First-principles data

BEEF-vdW run on CuAg2SbSe4(100) slab [I-42m, tetragonal], slab thickness = 11.5 Å finished: density of states within about 0.2 eV of the Fermi level = 0.501 states/eV per atom
r²SCAN+D3(BJ)+SOC run on HfGe(010) slab [Cmcm, orthorhombic], slab thickness = 10.0 Å finished: density of states within about 0.2 eV of the Fermi level = 0.534 states/eV per atom